Computed values

wurtzite GeC (space group P63mc)
functional: DFT-PBE
calculated density: 5.755 g/cm^3
average distance from each atom to its closest neighbor: 1.991 Å
unit cell dimension a: 3.248 Å
unit-cell edge length c: 5.344 Å
shortest Ge–X distance (X any atom): 1.991 Å

Ca2AsCl (space group P3m1), +3% biaxial strain in the (0001) plane, other dimensions held
functional: GW (G₀W₀@PBE)
calculated bandgap: 2.65 eV

MoAg (space group Cmmm)
functional: DFT-PBEsol
frequency of the lowest Γ-point optical mode (negative values denote imaginary frequencies): 123.8 cm-1

ordered Sn0.2Si0.8 (space group Cm), +2.4% biaxial strain in the (001) plane
functional: GFN1-xTB (tight binding)
strain-induced change in total energy: 11.81 meV/atom
average in-plane stress (σxx + σyy)/2 (tensile > 0): 3.169 GPa

In3GaP4 (space group I-43m)
functional: DFT-PBE
density of states N(E) averaged over approximately EF ± 0.2 eV: 0.403 states/eV per atom

InNbS3, sheet, +0.75% biaxial strain in its plane
functional: DFT-PBE
remark: doubtful
density of states N(E) averaged over approximately EF ± 0.2 eV: 0.368 states/eV per atom

Mn6AlSi (space group Pm-3), on the lattice of Mo6AlSi
functional: DFT-PBE
remark: doubtful
density of states N(E) averaged over approximately EF ± 0.2 eV: 1.184 states/eV per atom

CuSn3O4 (space group P4mm), -0.5% biaxial strain in the (001) plane
functional: rev-vdW-DF2
unit cell dimension a: 3.825 Å
unit-cell edge length c: 9.116 Å
calculated density: 6.021 g/cm^3
average distance from each atom to its closest neighbor: 2.130 Å
shortest Sn–neighbor distance in the first coordination shell: 2.236 Å
maximum first-shell Sn–neighbour separation r_max: 2.253 Å

Mg2Cd2HgS5 (space group R3m)
functional: PBE+D3(BJ)
conduction-band effective mass: 0.14 m₀

Cs2CdSnCl6 (space group P4/mmm)
functional: PET-OMAD-S (machine-learned potential)
frequency of the lowest Γ-point optical mode (negative values denote imaginary frequencies): 29.68 cm-1

Re2Co4TlGa (space group R-3m), on the lattice of Mn2Co4TlGa
functional: DFT-PBE
average distance from each atom to its closest neighbor: 2.409 Å
avg. NN distance at the Re site (14 neighbors): 2.725 Å

Ni2Mo (space group P63/mmc)
functional: PET-OMat-S (machine-learned potential)
remark: without LO-TO splitting
highest Γ-point phonon frequency: 417 cm-1

WCrN2 (space group P3m1)
functional: DFT-PBEsol
net magnetization: 0.45 Bohr magnetons per atom

GeSi6C (space group Pm), +0.8% uniaxial strain along [010]
functional: GFN1-xTB (tight binding)
calculated bandgap: 0.00 eV

Hf4SSe6Te (space group Pm), +2.4% biaxial strain in the (001) plane
functional: PBE+D3(BJ)
V/N: 25.4 Å3/atom

ordered PbS0.75Se0.25 (space group P4/mmm)
functional: DFT-PBEsol
V/N: 26.3 Å3/atom

W2GeSiTe8 (space group Pmmm)
functional: DFT-PBEsol
V/N: 28.6 Å3/atom

TiAl (space group P-6m2)
functional: PET-OMat-S (machine-learned potential)
remark: without LO-TO splitting
highest Γ-point phonon frequency: 350 cm-1

GeBiSbTe4, sheet, +1.5% uniaxial strain along a shortest lattice vector
functional: DFT (LDA)
remark: doubtful
E_vac − E_VBM: 4.57 eV

ordered Sc0.5Ga0.5N (space group Pmc21)
functional: DFT-PBEsol
V/N: 12.7 Å3/atom

ordered Ge0.5Si2.5N4 (space group I-4), +0.8% biaxial strain in the (001) plane
functional: DFT-PBE
unit cell dimension a: 6.588 Å
unit-cell edge length c: 6.529 Å
calculated density: 3.810 g/cm^3
average distance from each atom to its closest neighbor: 1.763 Å
shortest N–neighbor distance in the first coordination shell: 1.745 Å
maximum first-shell N–neighbour separation r_max: 1.851 Å

ordered W0.6Mo0.4N (space group Amm2)
functional: DFT-PBEsol
density of states N(E) averaged over approximately EF ± 0.2 eV: 0.510 states/eV per atom

SnNCl (space group P3m1), -3% uniaxial strain along [1-100], other dimensions held
functional: PBE+D3(BJ)
strain-induced change in total energy: 9.759 meV/atom
σ_uniaxial (tensile > 0): -5.689 GPa

InGaSb2 (space group P4/mmm)
functional: PW91
density of states N(E) averaged over approximately EF ± 0.2 eV: 0.506 states/eV per atom
Fermi-surface average of vF: 9.195 10⁵ m/s

Al2NbSbO8 (space group Cm)
functional: PBE0
calculated smallest valence-to-conduction band gap at the same k-point: 5.838 eV

ordered Sn0.3Si0.7 (space group R3m)
functional: TPSS
calculated bandgap: 0.00 eV

ZnGeN2 (space group R3m)
functional: PET-MAD-S 1.6 (machine-learned potential)
elastic constant C44: 78.61 GPa

Co3Cu2 (space group P3m1), +2% biaxial strain in the (0001) plane, other dimensions held
functional: MEAM (force field)
strain-induced change in total energy: 11.65 meV/atom
average in-plane stress (σxx + σyy)/2 (tensile > 0): 7.714 GPa

monoclinic HfO2 (space group P21/c), +2.4% uniaxial strain along [010], other dimensions held
functional: DFT-PBE
average distance from each atom to its closest neighbor: 2.106 Å
shortest Hf–neighbor distance in the first coordination shell: 2.072 Å
maximum first-shell Hf–neighbour separation r_max: 2.327 Å

TiS2 (space group P-3m1)
functional: GFN1-xTB (tight binding)
remark: doubtful: it relaxed to a cell whose proportions differ from the given one's by over 8%
density of states N(E) averaged over approximately EF ± 0.2 eV: 0.361 states/eV per atom
Fermi-surface average of vF: 0.994 10⁵ m/s

InS, free-standing 2D crystal
functional: PBE+D4
E_vac − E_VBM: 6.40 eV

Cu2InGaO4 (space group P2/m), -2% uniaxial strain along [100]
functional: DFT (LDA)
conduction-band effective mass: 0.49 m₀